Q: What does SevenNet-0 (machine-learned potential) give for Ca2HgO3 in R-3m?
A: The min. optical phonon freq. at Γ (imag. as negative) is 83.99 cm^-1.

Task: estimate the r²SCAN result for TlIrS2 in R-3m (remark: doubtful: the gap is so narrow that the bands may be crossed or inverted).
Answer: calculated band gap 0.02 eV

Q: What does PBEsol give for In2Al3GaP4Sb2 in Cm?
A: The G_Hill is 33.08 GPa, the E_VRH is 84.74 GPa, the highest Γ-point phonon frequency of the simulation cell is 414.1 cm^-1, the energy relative to the composition-weighted average of InGa2P2Sb and InAl2P2Sb in their Cm forms is 1.831 meV atom⁻¹, the Poisson's ratio (Voigt–Reuss–Hill average) is 0.281 and the estimated Vickers hardness (empirical correlation) is 4.994 GPa.

Q: What does PET-OMat-S (machine-learned potential) give for Ta4GeSn3 in P-43m?
A: The min. optical phonon freq. at Γ (imag. as negative) is -45.36 cm^-1.